Calculated properties

When gaseous GeH2(NMe3) (name: dihydrido(trimethylamine)germanium) is calculated with ωB97M-V//ωB97X-D3(BJ) (remark: not checked against measurements), the vertical IE is 7.57 eV, the adiabatic ionization energy is 6.97 eV, the electron affinity (adiabatic, anion in loosely held pieces) is 0.05 eV and the VDE (fragmented anion, loosely held together) is 1.19 eV.